First-principles data

r2SCAN run on AgSb5O13 [Cmcm, no. 63] finished: elastic stiffness C11 = 340 GPa, elastic stiffness C12 = 48.4 GPa, elastic stiffness C13 = 49.2 GPa, elastic stiffness C22 = 263 GPa, elastic stiffness C23 = 93.6 GPa, elastic stiffness C33 = 225 GPa
r2SCAN run on BaSrCr2O8 [R-3] finished: electron effective mass for density of states calculations = 18 m_e, effective density of states in the conduction band at 300 K = 1.8e+21 cm^-3, spacing of the two lowest CBs = 0.00 eV, mh = 5.1 m_e, hole DOS effective mass = 11 m_e, effective density of states for holes at T = 300 K = 9.4e+20 cm^-3
r2SCAN+U run on FeNiLiF6 [P42nm, no. 102] finished: formation energy = -2.7 eV/atom
r2SCAN+rVV10 run on Ti3Te5 [P-1, no. 2] finished: 3d-projected local density of states at the Fermi level per eV per titanium atom = 1.04, 5s-projected local density of states at the Fermi level per eV per tellurium atom = 0.006, 5p-projected local density of states at the Fermi level per eV per tellurium atom = 0.11
r2SCAN+rVV10 shifted to the HSE06 gap run on Tl3ScNp2Te6 [C2/m] finished: calculated onset energy in excess of the band gap Eg = 0.51 eV, direct-transition absorption onset at α = 10 × 10⁴ cm⁻¹ = 1.76 eV, 589 nm absorption coefficient due to k-conserving transitions = 17 per μm, limiting efficiency of a 0.5-micrometre-thick solar cell based on the direct absorption spectrum = 18.8 %
r2SCAN run on Ag14MgSb [Amm2, no. 38] finished: abs(CQ) for Sb = 138 MHz, highest zero-field quadrupole resonance frequency of the Sb nuclei = 40.7 MHz
r2SCAN run on Pd6Mn2B [P4/mmm, no. 123] finished: imaginary part of the dielectric constant due to interband transitions at 0.5 eV = 45, imaginary part of the dielectric constant due to interband transitions at 0.75 eV = 34, imaginary part of the dielectric constant due to interband transitions at 1 eV = 28, imaginary part of the dielectric constant due to interband transitions at 1.25 eV = 30, imaginary part of the dielectric constant due to interband transitions at 1.5 eV = 40, imaginary part of the dielectric constant due to interband transitions at 2 eV = 28
r2SCAN+rVV10 run on BiScCa [I4/mmm, no. 139] finished: Sc 3d orbital occupancy per atom = 1.9, Sc 3d-band center vs. EF (occupied states) = -1.42 eV, Bi 6s orbital occupancy per atom = 1.7, Bi 6s-band center vs. EF (occupied states) = -11.55 eV, Bi 6p orbital occupancy per atom = 4.5, Bi 6p-band center vs. EF (occupied states) = -3.06 eV
r2SCAN+rVV10 run on Na3Dy2YTe6 [C2/m] finished: splitting of the top two valence bands = 0.00 eV
r2SCAN run on Al5AuPtCa [Imm2, no. 44] finished: reflectance at a wavelength of 450 nm = 58 %, reflectance at a wavelength of 550 nm = 58 %, reflectance at a wavelength of 633 nm = 55 %, reflectance at a wavelength of 650 nm = 55 %
r2SCAN shifted to the HSE06 gap run on RuZnAgF6 [P-31c, no. 163] finished: real part of the refractive index at 589 nm with the electric field perpendicular to c = 1.68, refractive index nc at 589 nm = 1.63
r2SCAN shifted to the HSE06 gap run on PtZnF5 [C2/c, no. 15] finished: calculated onset energy in excess of the band gap Eg = 0.00 eV, direct-transition absorption onset at α = 10 × 10⁴ cm⁻¹ = 2.90 eV, 589 nm absorption coefficient due to k-conserving transitions = 0.00 per μm, limiting efficiency of a 0.5-micrometre-thick solar cell based on the direct absorption spectrum = 5.8 %